Simulation summary

r2SCAN predicts that neutral V_O (site 1 of 4) in sigma-dinickel diphosphate (44-atom cell, μi = μi(pure element)) (remark: not the ground state) has a formation enthalpy of 4.00 eV.

r²SCAN+SOC gives Au2Nb3 (110) (I4/mmm, #139) (t_film = 7.2 Å) a WF of 4.64 eV.

MACE-MPA-0 (machine-learned potential) gives mu-Co7Ta6 a heat of formation of -0.24 eV/atom.

LDA gives SnCu5 (R32, #155) a heat of formation of 0.02 eV/atom.

r2SCAN predicts that Al2Lu5YN2 (I4/mmm, #139) has a volume per atom of 20.1 Å^3/atom.

PBEsol gives Pb3S2Se (P21/m) (remark: without LO-TO splitting) a highest optical phonon frequency at Γ of 222 1/cm.

PBEsol gives Ni_Co in In5CoHo (P4/mmm, #123) (1/4 substitution) (remark: doubtful) a N(E) within ~0.4 eV of EF of 0.936 states/eV per atom.

PBEsol gives CuPt5Co4 (Cm, #8) a volume per atom of 13.1 Å^3/atom.

MS-B86bl gives Al8Cu2Co (001) (C2/m, #12) (t_film = 14.9 Å) a WF of 4.18 eV.

HSE06 gives Ca_Mg in Gd3MgO (R-3m, #166) (1/6 substitution) (remark: doubtful: the result may have an error that comes from the set-up or the analysis) a total spin moment per cell of 1.462 μ_B.

TASK gives Pd3Au4Mn2 (C2/m, #12) (remark: not the ground state) a net magnetization of 1.04 μB/atom.

HSE06 predicts that neutral Al_Y in AlNi4Y2Si3 (P-4m2, #115) (30-atom cell, μi = μi(pure element)) (remark: doubtful: it includes the strain energy of another functional's geometry) has a formation enthalpy of 3.26 eV.